DFT results

1. LiEuBS3 in Pnma: DFT (r2SCAN) formation energy -1.4 eV/atom
2. CrMn<sub>2</sub>Se<sub>3</sub>S in Cm, #8: DFT (r2SCAN) nearest neighbours (Cr–S) 2.39 Å, nearest neighbours (Mn–S) 2.42 Å, nearest neighbours (Cr–Se) 2.51 Å
3. Ga<sub>2</sub>CuAsSe<sub>2</sub> in Cmc2<sub>1</sub>, #36: DFT (r2SCAN) field gradient Vzz (Se) -13.9 ×10²¹ V/m², field gradient's asymmetry (Se) 0.19
4. TaTi<sub>3</sub>N in C2/m, #12: DFT (r2SCAN) colour CIELAB (L*) 78, colour CIELAB (a*) 1, colour CIELAB (b*) 4, colour CIELAB (C*) 5
5. RuTi<sub>2</sub>Hf in Immm, #71: DFT (r2SCAN) absorption of a small sphere in water (400 to 700 nm) 12 μm²/μm³, absorption of a small sphere in water (700 to 1350 nm) 4.0 μm²/μm³
6. Mn<sub>3</sub>Cr<sub>2</sub>SbP<sub>6</sub>O<sub>24</sub> in P1, #1: r2SCAN+U shifted to the HSE06 gap refractive index at long wavelengths 2.16, electronic permittivity 4.67, refractive index at 589 nm 1.71, birefringence at long wavelengths 0.436, birefringence at 589 nm 0.454, onset of direct absorption at 1 per μm 1.13 eV
7. Zn<sub>7</sub>Cu<sub>5</sub>Sr in Imm2, #44: DFT (r2SCAN) states at the Fermi level 0.37 per eV per atom
8. Zr<sub>3</sub>AsTe<sub>3</sub> in P2<sub>1</sub>/m, #11: r2SCAN+rVV10 electrons per atom (filled shells, Te 5s) 1.8, band centre from the Fermi level (filled shells, Te 5s) -11.70 eV, electrons per atom (filled shells, Te 5p) 4.4, band centre from the Fermi level (filled shells, Te 5p) -3.33 eV